Calculated properties

L10 NiCu [P4/mmm, tetragonal] by WC (remark: doubtful: it includes the strain energy of another functional's geometry) -> enthalpy of mixing ΔH_mix with respect to pure Fm-3m nickel and Fm-3m copper 48.63 meV/atom